Computed values

Task: estimate the ωB97M-V/SMD//B3LYP-D4 result for the reaction of HF with Ga(OH)<sub>2</sub>(H<sub>2</sub>O)–PH<sub>2</sub> (model compound for GaP) that cleaves the Ga–P linkage in aqueous solution (no further explicit waters, etchant at 1 mol/L, a path on which the metal first binds the new group) (remark: this method missed its lab check; the metal has fewer neighbors than in many solids, so may react far more easily than its film; the metal may hold too few waters; ωB97M-V's barriers on metals are below measured ones).
Answer: gas-phase electronic term ΔE‡_gas of the Gibbs energy of activation at 25 °C 105.4 kJ/mol, continuum solvation component of the Gibbs free energy barrier at 25 °C -11.3 kJ/mol, zero-point energy contribution to the Gibbs free energy of activation at 25 °C -14.9 kJ/mol, thermal enthalpy correction to ΔG‡ (excluding ZPE) at 25 °C -1.8 kJ/mol and entropy correction (-TΔS) to the Gibbs activation energy at 25 °C 3.6 kJ/mol

Q: What does r²SCAN give for Σ3 (771)/(113)[1-10] asymmetric tilt grain boundary in fcc Au (remark: not checked against measurements)?
A: The work of separation relative to the crystal's relaxed free surfaces is 1.96 J m-2 and the ideal work of cleavage of the bulk crystal on the GB planes is 2.14 J m-2.

Task: estimate the ωB97X-D3(BJ) result for the gas-phase reaction HfCpCl3 + cyclo[OSiH2OSiH2] → Hf(OSiH2OSiH2(cyclo[CHCHCHCHCH]))Cl3 (second reactant: a molecular model of a siloxane ring of two Si; surface modeled: silica).
Answer: Hirshfeld charge of the hafnium atom in the product 0.70 e and reaction-centre Si charge in the product by Hirshfeld partitioning 0.42 e

Task: estimate the r2SCAN on HSE06 geometries result for the C–vacancy complex (C<sub>Al</sub>–V<sub>Al</sub>) in corundum (alumina) (charge +3, spin 5/2, about C1 symmetry, nucleus: C with 3 O at 1.28 to 1.29 Å, part of the defect, 6.48 Å from the atom with the most spin).
Answer: net spin within the atom's Voronoi cell -0.001 electrons

Task: estimate the scalar-relativistic r2SCAN result for the F + Rb system (two neutral atoms in free space) (lowest state identified, spin-unrestricted SCF).
Answer: expectation value of S² at a separation of 1.6 Å 0.00 and expectation value of S² at a separation of 1.8 Å 0.00

Task: estimate the PBEsol ΔSCF on r2SCAN+rVV10 geometries result for an O atom (bonded to C, and to Al of the surface) of intact adsorbed acetic acid on clean Al(111) (θ = 0.91 nm⁻²) (remark: its lab check passed, but had no case like this).
Answer: O 1s core-level binding energy relative to E<sub>F</sub> (calibrated against one experimental peak) 531.25 eV

Task: estimate the B2GP-PLYP-D3(BJ)//ωB97X-D3(BJ) result for gas-phase RhFCl fragmenting into RhF and atomic chlorine (remark: not checked against measurements).
Answer: D_0 3.47 eV

Task: estimate the r2SCAN + T-matrix and Boltzmann transport result for a Nb-on-In substitution in indium gallium zinc oxide (R3m) (ordered model, q = +2, n<sub>def</sub> = 1×10²⁰ cm⁻³, T = 300 K, BTE-RTA without phonon-carrier scattering) (remark: this method missed its lab check on dopants that give free carriers; the defect's scattering is probably a little low; the change in the bonds probably reaches beyond the atoms calculated; the real, disordered material conducts heat much less well).
Answer: upper cutoff frequency for 50% of the cumulative phonon thermal conductivity 1.4 THz and phonon mean free path at 50% cumulative thermal conductivity 220 nm